Calculated properties

a-InGaZnO (In:Ga:Zn = 3:1:1), O atom (bonded to 3 In and 1 Zn; 3.44 Å from the defect) at interstitial H (charge +1; as a hydroxyl; nearest metals In at 2.5 Å, Ga at 2.6 Å, In at 2.7 Å, In at 2.7 Å and In at 2.7 Å) / r2SCAN meta-GGA (remark: such values missed their lab check; a learned potential made the glass) / ¹⁷O quadrupolar coupling constant C_Q 1.89 MHz / electric-field-gradient (EFG) asymmetry η 0.33
amorphous In-Ga oxide (In:Ga = 3:1), O atom (bonded to 4 In; to 3 In without the defect; 3.75 Å from the defect) at interstitial H (charge -1; as a hydroxyl; nearest metals Ga at 2.4 Å, In at 2.4 Å, In at 2.5 Å, In at 2.7 Å and In at 3.5 Å) / LAK on r2SCAN geometries (remark: such values missed their lab check; a learned potential made the glass; metals trap two of the electrons, and in HSE06 such forms are almost never as stable as charge +1; includes a lasting rearrangement of the glass) / ¹⁷O quadrupolar coupling constant C_Q 3.70 MHz
amorphous In-Ga-Zn oxide (In:Ga:Zn = 1:2:1), O atom (bonded to 2 Ga and 2 Zn; 3.00 Å from the defect) at interstitial H (charge -1; as H on metal; nearest metals Zn at 1.6 Å, Zn at 1.8 Å, Zn at 2.9 Å, In at 3.3 Å and Ga at 3.5 Å) / HSE06 on r2SCAN geometries (remark: such values missed their lab check; a learned potential made the glass; usually not the lowest form at this charge; includes a lasting rearrangement of the glass) / ¹⁷O quadrupolar coupling constant C_Q 2.85 MHz
amorphous In-Zn-O with In:Zn = 2:1, O atom (bonded to 4 In; 3.29 Å from the defect) at an O vacancy holding two H (charge +2; as one H on metal and a hydroxyl; the missing O was bonded to 2 In and 2 Zn; nearest metals Zn at 2.2 Å, In at 2.2 Å, Zn at 2.3 Å, In at 2.6 Å and In at 2.9 Å) / LAK on r2SCAN geometries (remark: such values missed their lab check; a learned potential made the glass; includes a lasting rearrangement of the glass) / ¹⁷O quadrupolar coupling constant C_Q -1.63 MHz
amorphous In-Ga-Zn oxide (In:Ga:Zn = 2:3:1), O atom (bonded to 1 In and 2 Ga at 1.84 to 2.12 Å), defect-free, quenched sample 7 / HSE06 on r2SCAN geometries (remark: such values missed their lab check; a learned potential made the glass) / ¹⁷O quadrupolar coupling constant C_Q 5.81 MHz
a-Ga2O3, O atom (bonded to 3 Ga at 1.81 to 1.86 Å), defect-free, quenched sample 7 / r2SCAN meta-GGA (remark: such values missed their lab check; a learned potential made the glass) / ¹⁷O quadrupolar coupling constant C_Q 5.35 MHz / electric-field-gradient (EFG) asymmetry η 0.13
a-InGaZnO (In:Ga:Zn = 3:2:1), O atom (bonded to 2 In and 1 Ga; 2.67 Å from the defect) at an O vacancy holding two H (charge 0; as two H on metals; the missing O was bonded to 1 In and 2 Ga; nearest metals Ga at 2.1 Å, In at 2.1 Å, Ga at 2.4 Å, Ga at 3.2 Å and In at 3.7 Å) / r2SCAN meta-GGA (remark: such values missed their lab check; a learned potential made the glass) / ¹⁷O quadrupolar coupling constant C_Q 4.32 MHz / electric-field-gradient (EFG) asymmetry η 0.56
amorphous Ga-Zn oxide (Ga:Zn = 2:1), O atom (bonded to 1 Ga and 2 Zn at 1.81 to 1.89 Å), defect-free, quenched sample 6 / r2SCAN meta-GGA (remark: such values missed their lab check; a learned potential made the glass) / ¹⁷O quadrupolar coupling constant C_Q 3.79 MHz / electric-field-gradient (EFG) asymmetry η 0.19
a-InGaZnO (In:Ga:Zn = 2:1:3), O atom (bonded to 2 In and 2 Zn at 1.96 to 2.27 Å), defect-free, quenched sample 5 / r2SCAN meta-GGA (remark: such values missed their lab check; a learned potential made the glass) / ¹⁷O quadrupolar coupling constant C_Q 3.29 MHz / electric-field-gradient (EFG) asymmetry η 0.46
amorphous In-Ga-Zn oxide (In:Ga:Zn = 1:4:1), O atom (bonded to 2 Ga and 1 Zn at 1.81 to 1.95 Å), defect-free, quenched sample 6 / HSE06 on r2SCAN geometries (remark: such values missed their lab check; a learned potential made the glass) / ¹⁷O quadrupolar coupling constant C_Q 5.18 MHz
amorphous In-Ga-O with In:Ga = 2:1, O atom (bonded to 3 In; 3.61 Å from the defect) at an O vacancy with one H 4.4 Å away (charge +1; as H on metal; the missing O was bonded to 1 In and 2 Ga; the metals nearest to the vacant site are Ga at 2.1 Å, Ga at 2.5 Å, In at 2.7 Å, In at 3.1 Å and Ga at 3.2 Å) / r2SCAN meta-GGA (remark: such values missed their lab check; a learned potential made the glass) / ¹⁷O quadrupolar coupling constant C_Q 4.32 MHz / electric-field-gradient (EFG) asymmetry η 0.62
amorphous In-Ga oxide (In:Ga = 1:2), O atom (bonded to 1 In and 2 Ga at 1.85 to 2.11 Å), defect-free, quenched sample 8 / r2SCAN meta-GGA (remark: such values missed their lab check; a learned potential made the glass) / ¹⁷O quadrupolar coupling constant C_Q 4.77 MHz / electric-field-gradient (EFG) asymmetry η 0.30